According to r2SCAN, a Zn atom (bonded to 4 O; 3.74 Å from the defect) at an O vacancy holding one H (charge +1; as H on metal; the missing O was bonded to 1 Ga and 2 Zn; nearest metals Zn at 1.9 Å, Zn at 2.1 Å, Ga at 2.1 Å, Zn at 2.8 Å and In at 3.3 Å) in amorphous-phase InGaZnO$_4$ (remark: not checked against measurements; a learned potential made the glass; includes a lasting rearrangement of the glass; without the cell's charged background, about 0.2 eV higher per unit of positive charge; with the core hole its sign may differ) has a ΔE$_B$(Zn 1s, initial state) with respect to the pristine-film Zn average of -0.09 eV and an initial-state contribution to the Zn 1s binding energy shift, referenced to the same atom with no defect present of 0.29 eV.